{"compound": "CaPbSn2Te2S2", "space_group": "Imma", "method": "DFT-LDA", "remark": "doubtful: it includes the strain energy of another functional's geometry", "energy of mixing from CaPbSn2Te4 and CaPbSn2S4 in the Imma structure [meV/atom]": 99.27}